Simulation summary

[r2SCAN+D3(BJ)] Mo2S8SnW in P-6m2, point defect Va_S⁰ (site 1 of 4), 48-atom cell: calculated gap between filled and empty levels = 0.153 eV
[HSE06] As3In8N3P2 in Pm, point defect Se_P (site 2 of 2), 1 in 4: calculated gap between filled and empty levels = 0.000 eV
[HSE06] GeH2S in Cm, point defect Va_H⁰ (site 1 of 2), 36-atom cell: calculated gap between filled and empty levels = 1.075 eV, net spin moment of the cell = 1 μB, largest spin moment on one atom = 0.247 μB
[GGA-PBEsol] FeNi2O6Rh in R3, point defect Ni_Rh⁰, 40-atom cell (remark: doubtful): calculated gap between filled and empty levels = 0.000 eV
[GGA-PBEsol] pyrite-type O2Pb, point defect Ga_Pb, 1 in 8: calculated gap between filled and empty levels = 0.000 eV
[HSE06] CaMoO6Sc2 in R3, point defect H_O (4-fold site), 1 in 24: calculated gap between filled and empty levels = 1.714 eV, net spin moment of the cell = 9 μB, largest spin moment on one atom = 1.864 μB
[HSE06] AlAsSeZn in R3m, point defect Sb_Se, 1 in 7: calculated gap between filled and empty levels = 0.000 eV
[HSE06+D3(BJ)] I in Cmcm, neutral I interstitial, 32-atom cell: calculated gap between filled and empty levels = 0.000 eV
[PBE0] Ruddlesden-Popper Mn2O7Sr3, point defect Fe_Mn, 1 in 8 (remark: not the ground state): calculated gap between filled and empty levels = 0.000 eV, net spin moment of the cell = 25 μB, largest spin moment on one atom = 3.523 μB
[HSE06] Ba2NiO6U in Fm-3m, point defect N_O, 1 in 18: calculated gap between filled and empty levels = 1.084 eV, net spin moment of the cell = 5 μB, largest spin moment on one atom = 1.697 μB
[rev-vdW-DF2] In2SSe in P-3m1, point defect Va_In⁰ (next to 1 In and 3 Se), 32-atom cell (remark: doubtful: the cell isn't fully relaxed): calculated gap between filled and empty levels = 0.000 eV
[LDA] Ga4NP2As in P-4m2, S substituting for As, 1 in 4: calculated gap between filled and empty levels = 0.000 eV